First-principles data

r2SCAN+rVV10 predicts that orthorhombic AgGeSbO5 (Pna2_1, No. 33) has a net magnetization of 0.0 μB/atom.

r²SCAN predicts that orthorhombic CaAlAsO4 (Ccc2, No. 37) has a net magnetization of 0.0 μB/atom.

r2SCAN+U gives CuTaO3 (R-3c) a net magnetization of 0.0 μB/atom.

r²SCAN gives BeSiAsP (Pmm2) a net magnetization of 0.0 μB/atom.

r²SCAN predicts that orthorhombic Rh3Zn2Al (Cmmm, No. 65) has a net magnetization of 0.0 μB/atom.

r²SCAN predicts that orthorhombic LiTi2N3 (Cmcm, No. 63) has a net magnetization of 0.0 μB/atom.

r²SCAN predicts that monoclinic Zn5As2S10 (C2, No. 5) has a net magnetization of 0.0 μB/atom.

r²SCAN predicts that cubic LiIn2GaF6 (Fm-3m, No. 225) has a net magnetization of 0.0 μB/atom.

r²SCAN gives tetragonal ScZrNi4B4C2 (P4mm, No. 99) a net magnetization of 0.0 μB/atom.

r²SCAN gives V2MoRe (Fm-3m) a net magnetization of 0.0 μB/atom.

r²SCAN predicts that Pd2ZnAl (Fm-3m) has a net magnetization of 0.0 μB/atom.

r2SCAN+rVV10 predicts that rhombohedral MgSc4Te4Se (R3m, No. 160) has a net magnetization of 0.0 μB/atom.

r2SCAN+rVV10 predicts that tetragonal GaTe (I4/mcm, No. 140) has a net magnetization of 0.0 μB/atom.

r2SCAN+rVV10 gives cubic AuI (F-43m, No. 216) a net magnetization of 0.0 μB/atom.

r2SCAN+D4 predicts that TaAlSi (Cmcm) has a net magnetization of 0.0 μB/atom.

r²SCAN gives hexagonal Sc3Ru3GeSi2 (P-62m, No. 189) a net magnetization of 0.0 μB/atom.